First-principles data

* BaIn (space group Cmcm), (001) surface, ending in BaIn over BaIn: DFT-r2SCAN vacuum work function 2.69 eV
* Mn₅B₆ (space group Cmmm), (0 0 1) facet, top layer Mn₃B₂, then Mn₂B₄: DFT-r2SCAN vacuum work function 4.19 eV
* LaRh3Si2 (space group Imma), (101) surface, ending in half a plane of Rh over 2 Si: DFT-r2SCAN vacuum work function 4.17 eV
* SrRh2F11 (space group I4/mcm), (110) surface, ending in RhF4 over F: DFT-r2SCAN vacuum work function 6.22 eV
* In₂ZrSc (space group P4/mmm), (1 0 0) facet, top layer half a plane of In, then ScZr: DFT-r2SCAN vacuum work function 4.15 eV
* WHoB₄ (space group Pbam), (2 1 1) facet, top layer WHoB4, then WHoB4: DFT-r2SCAN vacuum work function 4.12 eV
* PbCuDy (space group P6₃mc), (0001) facet, top layer half a plane of Dy, then Cu: DFT-r2SCAN vacuum work function 2.38 eV
* TiBaSeS₂ (space group C222₁), (1 3 0) facet, top layer Se (out of SeS), then S (out of SeS) and Ba₂Ti₂S₂: DFT-r2SCAN vacuum work function 5.07 eV
* RhSr₄O₆ (space group R-3c), (02-21) facet, top layer O, then O, Sr₂O (out of Sr₂O₂) and O: DFT-r2SCAN vacuum work function 3.85 eV
* Heusler AlTaNi₂, (1 1 1) facet, top layer half a plane of Al, then Ni: DFT-r2SCAN vacuum work function 4.62 eV
* Sc2RuAl3 (space group P63/mmc), (0001) surface, ending in half a plane of Al over Sc: DFT-r2SCAN vacuum work function 4.35 eV
* Ti2TlC (space group P63/mmc), (10-10) surface, ending in Tl (out of Ti2Tl) over 2 Ti (out of Ti2Tl) and 2 C: DFT-r2SCAN vacuum work function 3.99 eV
* Li2AuSn2 (space group I41/amd), (001) surface, ending in half a plane of Au over LiSn: DFT-r2SCAN vacuum work function 4.32 eV
* InTiPd₂ (space group Fm-3m), (1 0 0) facet, top layer 2 Pd, then TiIn: DFT-r2SCAN vacuum work function 4.55 eV
* IrNi₇ (space group Fm-3m), (1 0 0) facet, top layer Ni₃Ir, then 4 Ni: DFT-r2SCAN vacuum work function 5.08 eV
* FeGa (space group R-3m), (02-21) surface, ending in 2 Ga over 2 Fe and Fe: DFT-r2SCAN vacuum work function 4.39 eV
* In₄GeS₃ (space group I4/mmm), (1 0 1) facet, top layer half a plane of InS, then InS and InGe: DFT-r2SCAN vacuum work function 4.35 eV
* monoclinic FeCaO₃, (0 0 1) facet, top layer half a plane of O, then CaO: DFT-r2SCAN vacuum work function 4.68 eV
* AlGa₂Rh₄Y (space group R-3m), (10-11) facet, top layer Rh, then Al: DFT-r2SCAN vacuum work function 4.08 eV
* beta-Mg₂₄Y₅, (1 1 0) facet, top layer 2 Mg, then YMg₂: DFT-r2SCAN vacuum work function 3.45 eV
* U2PtC2 (space group I4/mmm), (101) surface, ending in U over C: DFT-r2SCAN vacuum work function 2.28 eV
* InPd₂Sr₅ (space group I4/mcm), (0 0 1) facet, top layer half a plane of In, then 2 Sr: DFT-r2SCAN vacuum work function 3.35 eV
* Sn₃Co₂Te₃ (space group R-3), (11-20) facet, top layer half a plane of Te, then 2 Sn: DFT-r2SCAN vacuum work function 4.68 eV
* PtAgTeO₆ (space group C2/c), (0 0 1) facet, top layer 3 O, then PtTe: DFT-r2SCAN vacuum work function 8.46 eV